DFT results

Crystal & Space group & Theory & Position of the hole polaron level relative to the valence band edge [eV] & EST (hole) [eV] \\
\hline
MgZnAl4O8 & Pmma & DFT (r2SCAN) & 1.13 & 0.41 \\